formula  case  theory  remark  core-level Co 2p3/2 binding-energy shift (relative to the substrate's own line) [eV]  initial-state part of the Co 2p3/2 shift (relative to the substrate's own line) [eV]  final-state (screening) part of the Co 2p3/2 shift (relative to the substrate's own line) [eV]
clean (0001) surface of cobalt  surface Co atom (bonded to 9 Co, and to C and O of the adsorbate; 0.1 Å above the adsorbate-free surface's top heavy atom) beside intact adsorbed MeCHO, 1.19 nm⁻² coverage  r2SCAN ΔSCF on r2SCAN+rVV10 geometries  about the mean of a spin-split line  0.00  -0.15  0.15
(111)-oriented CoSi$_{2}$ with a bare surface ending in the atomic planes Si, Co, Si  surface Co atom (bonded to 7 Si, and to Cl of the adsorbate; 0.5 Å below the adsorbate-free surface's top heavy atom) beside reacted SiMeCl3 (split into CH3Cl2Si (on Co and Si) and Cl (on Co and Si)), 0.91 nm⁻² coverage  r2SCAN ΔSCF on r2SCAN+rVV10 geometries  its lab check passed, but had no case like this; other products may be lower  -0.25  -0.07  -0.18